Computed values

* CsRbSn$_{2}$Br$_{6}$ (space group R32): WC CBM effective mass 0.19 m0
* SrCO$_{3}$ (space group R3m): BEEF-vdW CBM effective mass 0.88 m0
* LaRhPoO$_{6}$ (space group P312): GGA-PBEsol CBM effective mass 1.37 m0
* InGaOSe$_{2}$ (space group Cc): r²SCAN (remark: doubtful: it relaxed to a cell whose proportions differ from the given one's by over 8%) CBM effective mass 0.24 m0
* Ca$_{2}$OTe (space group I$\bar{4}$2d): r²SCAN CBM effective mass 0.28 m0
* KNa$_{4}$CuO$_{2}$Se (space group P4/mmm): r2SCAN+rVV10 CBM effective mass 0.70 m0
* KRbI$_{2}$BrCl (space group P1): HSE CBM effective mass 0.85 m0
* HgZn$_{3}$SeTe$_{3}$ (space group Amm2): r²SCAN CBM effective mass 0.10 m0
* ScSeF (space group P6$_{3}$/mmc): LDA CBM effective mass 0.28 m0
* NaLi$_{3}$Zn$_{2}$Ge$_{2}$Se$_{8}$ (space group P1): GGA-PBEsol (remark: doubtful) CBM effective mass 0.29 m0
* ScGaBi$_{2}$S$_{6}$ (space group Pm): r2SCAN+rVV10+SOC (remark: doubtful) CBM effective mass 0.78 m0
* AgCd2GaO4 (space group Pmn21): HSE CBM effective mass 0.22 m0
* HgZn$_{3}$S$_{3}$Se (space group R3m): PBEsol+D3(BJ) CBM effective mass 0.11 m0
* Rb2AsI5 (space group I4mm): MGGAC CBM effective mass 0.63 m0
* Cd2Pb2SSe3 (space group P3m1): r²SCAN (remark: doubtful) CBM effective mass 0.60 m0
* CaSWO$_{6}$ (space group P3): HSE (remark: doubtful) CBM effective mass 1.77 m0
* Au2Al2S2TeSe (space group P1): PBEsol+D3(BJ) CBM effective mass 0.61 m0
* CaMg$_{2}$Sb$_{2}$O$_{8}$ (space group P$\bar{3}$): r2SCAN+rVV10 CBM effective mass 0.46 m0
* Sn3S5Se (space group R3): vdW-DF2 CBM effective mass 0.13 m0
* LiCuAl$_{2}$O$_{4}$ (space group R$\bar{3}$m), m/n superlattice, m = 1, n = 1: AM05 CBM effective mass 0.52 m0
* In$_{2}$GaAl$_{2}$As$_{5}$ (space group I$\bar{4}$m2): GGA-PBEsol CBM effective mass 0.04 m0
* In3GaTe2S2 (space group Cm): r2SCAN+D3(BJ) CBM effective mass 0.22 m0
* RbCsZnO$_{2}$ (space group I4mm): N12 CBM effective mass 0.53 m0
* AsSAt (space group P21/m): GGA-PBEsol CBM effective mass 0.15 m0